DFT results

trigonal HfZr₂SiC₄ (P3m1); PBEsol (remark: doubtful); static dielectric constant ε0: 22
HgZn3S4 (P3m1); r²SCAN; formation enthalpy: -0.8 eV atom⁻¹